wurtzite Al₀.₆₇Sc₀.₃₃N(0001) film sandwiched between Rh-terminated RhAl(001) electrodes under short-circuit conditions, 8 cation planes thick, ordered alloy with zigzag chains of the rarer cation, CsCl-type RhAl strained to fit the film, abrupt single-domain model, at the interface that the polarization points away from by r2SCAN+rVV10 (remark: not checked against measurements; the electrode is strained by up to 5.3%) -> areal density of contacts from the film's Al to the electrode's Rh 13.3 per nm², shortest length of contacts from the film's Al to the electrode's Rh 2.71 Å, mean length of contacts from the film's Al to the electrode's Rh 2.96 Å